Pd3Sb2 in Ibam, #72, (010)-oriented surface, 16.3 Å thick by LDA -> density of states within about 0.2 eV of the Fermi energy 0.429 states/eV per atom
PtAg3, (010) film, about 8 Å thick ({110} on the underlying cubic axes), with Au for the outermost Ag by HISS -> density of states within about 0.2 eV of the Fermi energy 0.189 states/eV per atom
YCuBC in P4/nmm, #129 by r2SCAN+rVV10 -> density of states within about 0.2 eV of the Fermi energy 0.250 states/eV per atom
Au6Ag2In in C2/m, #12 by r2SCAN+SOC (remark: doubtful) -> density of states within about 0.2 eV of the Fermi energy 0.244 states/eV per atom